Formula & Functional & Remark & Dielectric constant κ (static) \\
\hline
amorphous 37.4La$_2$O$_3$·47.3HfO$_2$·15.3Al$_2$O$_3$ & r2SCAN meta-GGA & a learned potential made the glass & 20.956 \\
a-Ge$_{33}$Si$_{34}$Se$_{33}$ & r2SCAN meta-GGA & a learned potential made the glass & 13.124 \\
a-La$_{0.53}$Si$_{0.47}$O$_{1.305}$N$_{0.287}$ & r2SCAN meta-GGA & a learned potential made the glass & 16.309 \\
a-Ge$_{35}$Te$_{29}$Se$_{36}$ & r2SCAN meta-GGA & a learned potential made the glass & 16.279 \\